Computed values

GaAlNAs [R3m] by DFT-PBEsol -> volume per atom 16.5 Å³ per atom
MgScSe2I [I-4m2], (100)-oriented surface, 8.5 Å thick layer by DFT-PBEsol -> ionization energy 5.14 eV